Relaxed structures from a DFT study of these cases:
- the C-O pair (interstitial C and interstitial O) in Rh (Fm-3m); 108-site supercell
- interstitial C in Rh (Fm-3m); 108-site supercell
- interstitial O in Rh (Fm-3m); 108-site supercell

They can include metastable forms, forms that only their symmetry keeps from distorting, and reference structures, such as a clean host or a free molecule. Many lattices were held, and may come from another functional. Learned potentials proposed many of the starting structures, and made any amorphous part.

A supercell with interstitial C and interstitial O (1 C, 1 O and 108 Rh atoms), relaxed in r2SCAN:
110
Lattice="0 -11.4155 0 -11.4155 0 0 0 0 -11.4155" pbc="T T T"
Rh -9.474 -9.541 -11.388
Rh -5.703 -9.521 -11.408
Rh -7.589 -7.608 -11.387
Rh -3.815 -7.609 -11.41
Rh -9.463 -5.658 -11.381
Rh -5.704 -5.7 -11.413
Rh -1.93 -5.669 -11.388
Rh -11.413 -3.783 -11.387
Rh -7.602 -3.797 -11.408
Rh -3.815 -3.797 -11.41
Rh -9.505 -1.899 -11.413
Rh -5.732 -1.927 -11.41
Rh -1.911 -1.898 -11.408
Rh -3.897 -0.092 -11.408
Rh -11.414 -0.01 -11.41
Rh -7.602 -0.01 -11.41
Rh -11.299 -7.493 -11.305
Rh -2.159 -9.77 -11.159
Rh -11.414 -9.519 -9.503
Rh -7.602 -9.518 -9.503
Rh -9.476 -7.601 -9.483
Rh -5.708 -7.608 -9.507
Rh -1.908 -7.609 -9.503
Rh -11.406 -5.671 -9.483
Rh -7.596 -5.704 -9.503
Rh -3.809 -5.707 -9.509
Rh -9.509 -3.791 -9.503
Rh -5.713 -3.807 -9.506
Rh -1.908 -3.797 -9.503
Rh -11.413 -1.903 -9.507
Rh -7.612 -1.908 -9.506
Rh -3.823 -1.924 -9.495
Rh -9.512 -0.004 -9.509
Rh -5.729 -0.018 -9.495
Rh -3.897 -9.52 -9.421
Rh -1.91 -0.092 -9.421
Rh -9.505 -9.516 -7.614
Rh -5.732 -9.518 -7.586
Rh -1.911 -9.521 -7.615
Rh -7.601 -7.608 -7.609
Rh -3.811 -7.608 -7.61
Rh -0.001 -7.611 -7.613
Rh -9.505 -5.7 -7.608
Rh -5.707 -5.706 -7.611
Rh -1.905 -5.7 -7.614
Rh -11.413 -3.796 -7.609
Rh -7.609 -3.803 -7.609
Rh -3.812 -3.807 -7.605
Rh -9.511 -1.902 -7.611
Rh -5.716 -1.91 -7.603
Rh -1.908 -1.927 -7.586
Rh -11.413 -0.006 -7.61
Rh -7.612 -0.007 -7.605
Rh -3.823 -0.018 -7.589
Rh -11.413 -9.541 -5.73
Rh -7.602 -9.521 -5.716
Rh -3.815 -9.518 -5.716
Rh -9.481 -7.609 -5.734
Rh -5.709 -7.608 -5.717
Rh -1.931 -7.608 -5.73
Rh -7.599 -5.699 -5.719
Rh -3.815 -5.704 -5.722
Rh 0.001 -5.676 -5.734
Rh -9.504 -3.794 -5.719
Rh -5.709 -3.803 -5.71
Rh -1.91 -3.797 -5.716
Rh -11.413 -1.904 -5.717
Rh -7.609 -1.904 -5.71
Rh -3.812 -1.908 -5.706
Rh -9.509 -0.01 -5.722
Rh -5.713 -0.007 -5.706
Rh -1.908 -0.01 -5.716
Rh -11.406 -7.601 -3.987
Rh -9.463 -9.547 -3.855
Rh -1.937 -5.658 -3.855
Rh -5.704 -9.516 -3.813
Rh -1.93 -9.541 -3.844
Rh -7.584 -7.609 -3.837
Rh -3.836 -7.601 -3.842
Rh -9.476 -5.671 -3.842
Rh -5.71 -5.7 -3.813
Rh -7.599 -3.794 -3.814
Rh -3.815 -3.791 -3.809
Rh 0.001 -3.779 -3.837
Rh -9.505 -1.905 -3.813
Rh -5.707 -1.902 -3.807
Rh -1.905 -1.899 -3.813
Rh -11.406 -0.03 -3.842
Rh -7.596 -0.01 -3.809
Rh -3.809 -0.004 -3.806
C -11.224 -7.418 -2.094
Rh -11.299 -9.624 -2.02
Rh -2.013 -7.493 -2.02
Rh -7.589 -9.541 -1.905
Rh -3.815 -9.519 -1.904
Rh -9.331 -7.601 -1.912
Rh -5.705 -7.611 -1.901
Rh -7.584 -5.676 -1.904
Rh -3.836 -5.671 -1.912
Rh -11.406 -5.526 -1.912
Rh -9.481 -3.779 -1.904
Rh -5.709 -3.796 -1.905
Rh -1.931 -3.783 -1.905
Rh -7.601 -1.904 -1.905
Rh -3.811 -1.903 -1.905
Rh -0.001 -1.9 -1.901
Rh -9.476 -0.03 -1.912
Rh -5.708 -0.006 -1.905
Rh -1.908 -0.01 -1.904
O -1.103 -8.714 -0.799

A supercell with interstitial C and interstitial O (1 C, 1 O and 108 Rh atoms), relaxed in r2SCAN:
110
Lattice="0 -11.4155 0 -11.4155 0 0 0 0 -11.4155" pbc="T T T"
Rh -9.472 -9.55 -11.392
Rh -5.707 -9.516 -11.413
Rh -7.606 -7.61 -11.406
Rh -3.823 -7.602 -11.407
Rh -5.713 -5.697 -11.413
Rh -1.939 -5.667 -11.392
Rh -9.446 -5.641 -11.388
Rh 0 -3.801 -11.406
Rh -9.503 -1.907 -11.413
Rh -1.906 -1.902 -11.413
Rh -11.407 -0.018 -11.407
O -0.986 -8.596 -10.412
Rh -7.603 -9.516 -9.505
Rh -3.824 -9.52 -9.503
Rh -9.485 -7.603 -9.495
Rh -5.709 -7.608 -9.515
Rh -11.409 -5.68 -9.495
Rh -7.599 -5.699 -9.505
Rh -3.857 -5.657 -9.5
Rh -9.504 -3.794 -9.505
Rh -5.717 -3.791 -9.506
Rh -1.905 -3.798 -9.505
Rh -11.414 -1.904 -9.515
Rh -7.597 -1.912 -9.506
Rh -3.812 -1.905 -9.509
Rh -9.462 -0.052 -9.5
Rh -5.71 -0.007 -9.509
Rh -1.909 -0.019 -9.503
Rh -11.253 -9.679 -9.346
Rh -2.069 -7.448 -9.346
Rh -9.46 -9.525 -7.567
Rh -5.712 -9.513 -7.606
Rh -1.913 -9.523 -7.601
Rh -11.41 -7.605 -7.601
Rh -7.6 -7.609 -7.605
Rh -3.859 -7.602 -7.566
Rh -9.507 -5.702 -7.609
Rh -5.72 -5.701 -7.603
Rh -1.915 -5.654 -7.567
Rh -11.414 -3.795 -7.605
Rh -7.606 -3.8 -7.606
Rh -3.815 -3.79 -7.604
Rh -9.506 -1.915 -7.603
Rh -5.708 -1.903 -7.606
Rh -1.903 -1.907 -7.606
Rh -11.407 -0.054 -7.566
Rh -7.595 -0.009 -7.604
Rh -3.809 -0.004 -7.61
Rh -11.414 -9.537 -5.723
Rh -7.592 -9.518 -5.705
Rh -3.819 -9.517 -5.712
Rh -9.485 -7.61 -5.718
Rh -5.718 -7.606 -5.695
Rh -1.927 -7.608 -5.723
Rh -7.603 -5.701 -5.713
Rh -3.82 -5.697 -5.703
Rh 0.001 -5.68 -5.718
Rh -9.506 -3.798 -5.713
Rh -5.71 -3.8 -5.707
Rh -1.908 -3.787 -5.705
Rh -11.411 -1.913 -5.695
Rh -7.606 -1.905 -5.707
Rh -3.811 -1.903 -5.71
Rh -9.502 -0.015 -5.703
Rh -5.708 -0.005 -5.71
Rh -1.906 -0.014 -5.712
Rh 0.001 -7.609 -3.957
Rh -9.481 -9.543 -3.836
Rh -5.716 -9.521 -3.816
Rh -1.934 -9.544 -3.838
Rh -7.597 -7.607 -3.821
Rh -3.818 -7.609 -3.82
Rh -9.482 -5.677 -3.839
Rh -5.709 -5.7 -3.807
Rh -1.933 -5.676 -3.836
Rh -11.413 -3.792 -3.821
Rh -7.603 -3.798 -3.809
Rh -3.814 -3.797 -3.808
Rh -9.505 -1.904 -3.807
Rh -5.71 -1.905 -3.808
Rh -1.91 -1.911 -3.816
Rh -7.603 -0.009 -3.808
Rh -3.818 -0.013 -3.818
Rh 0.001 -0.013 -3.82
C -11.405 -7.6 -2.014
Rh 0 -9.607 -1.914
Rh -7.598 -9.527 -1.907
Rh -3.856 -9.532 -1.947
Rh -9.388 -7.604 -1.937
Rh -5.712 -7.609 -1.907
Rh -1.996 -7.61 -1.914
Rh -7.596 -5.69 -1.905
Rh -3.813 -5.695 -1.904
Rh -11.409 -5.583 -1.937
Rh -9.495 -3.791 -1.905
Rh -5.709 -3.804 -1.907
Rh -1.917 -3.793 -1.907
Rh -11.414 -1.907 -1.907
Rh -7.609 -1.904 -1.907
Rh -3.814 -1.914 -1.909
Rh -1.922 -0.051 -1.947
Rh -9.501 -0.008 -1.904
Rh -5.719 -0.009 -1.909
Rh -2.072 -9.683 -0.136
Rh -11.269 -7.464 -0.041
Rh -7.592 -3.787 -0.001
Rh -3.817 -3.793 0.001
Rh -5.717 -1.912 -0.003
Rh -3.857 -0.052 -0.005
Rh -7.598 -0.012 0.001

A supercell with interstitial C and interstitial O (1 C, 1 O and 108 Rh atoms), relaxed in r2SCAN:
110
Lattice="0 -11.4155 0 -11.4155 0 0 0 0 -11.4155" pbc="T T T"
Rh -5.699 -9.512 -11.406
Rh -1.932 -9.539 -11.387
Rh -7.6 -7.599 -11.396
Rh -3.809 -7.606 -11.402
Rh -9.487 -5.678 -11.387
Rh -5.702 -5.7 -11.41
Rh -1.933 -5.678 -11.382
Rh -7.602 -3.797 -11.412
Rh -3.802 -3.809 -11.408
Rh -0.005 -3.802 -11.402
Rh -9.514 -1.912 -11.406
Rh -5.665 -1.945 -11.411
Rh -1.91 -1.909 -11.41
Rh -3.814 -0.009 -11.412
Rh -0.012 -0.01 -11.396
Rh -0.04 -7.57 -11.298
Rh -7.457 -0.154 -11.262
Rh -9.64 -9.386 -11.227
Rh -7.598 -9.508 -9.495
Rh -3.81 -9.515 -9.5
Rh -0.05 -9.514 -9.461
Rh -9.511 -7.56 -9.461
Rh -5.707 -7.609 -9.512
Rh -1.931 -7.605 -9.493
Rh -7.601 -5.7 -9.501
Rh -3.811 -5.705 -9.503
Rh -0.006 -5.679 -9.493
Rh -9.511 -3.801 -9.5
Rh -5.702 -3.812 -9.505
Rh -1.906 -3.799 -9.503
Rh -7.602 -1.944 -9.466
Rh -3.798 -1.908 -9.505
Rh -0.001 -1.903 -9.512
Rh -9.518 -0.013 -9.495
Rh -5.667 -0.008 -9.466
Rh -1.91 -0.009 -9.501
Rh -9.511 -9.515 -7.61
Rh -5.704 -9.511 -7.606
Rh -1.917 -9.515 -7.6
Rh -7.608 -7.604 -7.607
Rh -3.807 -7.607 -7.609
Rh -0.006 -7.604 -7.598
Rh -9.511 -5.693 -7.6
Rh -5.705 -5.708 -7.609
Rh -1.909 -5.701 -7.606
Rh -7.604 -3.812 -7.603
Rh -3.806 -3.804 -7.609
Rh -0.003 -3.803 -7.609
Rh -9.515 -1.907 -7.606
Rh -5.702 -1.909 -7.601
Rh -1.902 -1.906 -7.609
Rh -7.608 -0.002 -7.61
Rh -3.799 -0.007 -7.603
Rh -0.007 -0.002 -7.607
Rh -7.603 -9.514 -5.717
Rh -3.802 -9.512 -5.725
Rh -0.006 -9.525 -5.72
Rh -9.501 -7.604 -5.72
Rh -5.701 -7.604 -5.72
Rh -1.916 -7.607 -5.716
Rh -7.599 -5.696 -5.723
Rh -3.81 -5.703 -5.716
Rh -0.003 -5.694 -5.716
Rh -9.514 -3.809 -5.725
Rh -5.703 -3.803 -5.712
Rh -1.907 -3.801 -5.716
Rh -7.606 -1.909 -5.717
Rh -3.807 -1.907 -5.712
Rh -0.006 -1.909 -5.72
Rh -9.512 -0.008 -5.717
Rh -5.702 -0.005 -5.717
Rh -1.915 -0.011 -5.723
Rh -5.663 -9.511 -3.856
Rh -7.593 -7.567 -3.86
Rh -0.001 -7.609 -3.903
Rh -9.515 -1.947 -3.856
Rh -0.043 -0.017 -3.86
Rh -9.491 -9.535 -3.848
Rh -1.933 -9.542 -3.838
Rh -3.802 -7.605 -3.825
Rh -9.484 -5.677 -3.838
Rh -5.701 -5.693 -3.815
Rh -1.93 -5.68 -3.835
Rh -7.602 -3.802 -3.814
Rh -3.811 -3.8 -3.811
Rh -0.005 -3.808 -3.825
Rh -5.707 -1.904 -3.806
Rh -1.917 -1.909 -3.815
Rh -7.597 -0.013 -3.823
Rh -3.809 -0.009 -3.814
Rh -7.447 -9.37 -2.064
Rh -9.656 -0.163 -2.064
Rh -0.015 -9.612 -1.911
Rh -3.813 -9.526 -1.903
C -11.413 -7.613 -1.897
Rh -9.414 -7.595 -1.911
Rh -5.663 -7.566 -1.91
Rh -2.001 -7.609 -1.903
Rh -7.598 -5.692 -1.902
Rh -3.802 -5.687 -1.904
Rh -0.001 -5.609 -1.903
Rh -9.5 -3.797 -1.903
Rh -5.701 -3.809 -1.904
Rh -1.923 -3.808 -1.904
Rh -7.602 -1.913 -1.909
Rh -3.801 -1.909 -1.904
Rh -0.044 -1.947 -1.91
Rh -5.697 -0.008 -1.909
Rh -1.918 -0.012 -1.902
O -8.557 -10.469 -0.958
